Computed values

Crystal & Space group & Functional & Result \\
\hline
ScWRh6 & No. 123 & r2SCAN & reflectivity at 450 nm 62 %; reflectivity at 550 nm 67 %; reflectivity at 633 nm 68 %; reflectivity at 650 nm 67 % \\
TlTaO3 & No. 163 & r²SCAN+rVV10 & hole effective mass in the ab plane 0.52 m_e; effective hole mass along the crystallographic c axis 1.2 m_e \\
C2H5N11O2 & No. 2 & r²SCAN+rVV10 & m_e* 20.00 m_e \\
Rb3SeF7 & P4/mbm & r²SCAN shifted to the HSE06 gap & static refractive index n(0) 1.57; electronic part of the relative permittivity (ε_el) 2.47; n(589 nm) 1.59; birefringence Δn at long wavelengths 0.009; birefringence (λ = 589 nm) 0.008; constringence 38 \\